Calculated properties

When CuRhNa$_{2}$H$_{6}$ (P$\bar{3}$m1, #164) is calculated with HSE, the calculated smallest valence-to-conduction band separation at the same k-point is 2.00 eV and the calculated E$_{g}$^SOC is 1.70 eV.
We ran r2SCAN+rVV10 on SbSeCl (Pnma, #62) and found that its splitting of the top two valence bands is 0.00 eV.